Calculated properties

Calculations on rhombohedral Sc6CSb [R-3] with PBEsol yield a ΔHf of -0.4 eV atom⁻¹.
With SCC-DFTB+LJ (tight binding), we obtain for triclinic C26H26S2 [P-1] (under 3 GPa) a harmonic mean of the directional hole effective masses of 3.078 mₑ.